Calculated properties

Calculations on antiperovskite Fe₃GaN in #221 (ferromagnetic) with GGA-PBEsol yield a spin polarisation in the vicinity of the Fermi level of -24.35 % and a highest spin magnetic moment among all atomic sites of 1.707 Bohr magnetons.

Calculations on HfNbTi2Si4 in Pmmm (-1.6% biaxial strain in the (100) plane) with GGA-PBEsol yield a calculated VBM–CBM gap of 0.00 eV.

Calculations on Ba₂FeNbO₆ in #123 (at 7.5 GPa) with r²SCAN yield a net magnetic moment μ of 0.48 μ_B/atom.

Calculations on In₄Se₃S in #6 with SevenNet-l3i5+D3(BJ) (machine-learned potential) (remark: without LO-TO splitting) yield a highest phonon wavenumber at q = 0 (without LO–TO splitting) of 262 cm-1.